Simulation summary

According to LDA, germanium substituting for carbon (GeC) (site 1 of 8) in NbSi3C4 (Pm) (1/16 substitution) has a DOS within ~0.4 eV of EF of 0.221 states/eV per atom.
According to TM, neutral interstitial oxygen (O_{i}) in BaIr2O6 (P-31m) (27 atoms per supercell) has a DOS within ~0.4 eV of EF of 0.585 states/eV per atom.
At the r2SCAN+SOC level, Zr5AgSn3 (P63/mcm) shows a DOS within ~0.4 eV of EF of 0.674 states/eV per atom.
At the mBEEF level, a neutral platinum vacancy (VPt) (9-fold site) in Pt2GeSi2 (P-1) (30 atoms per supercell) shows a DOS within ~0.4 eV of EF of 0.334 states/eV per atom.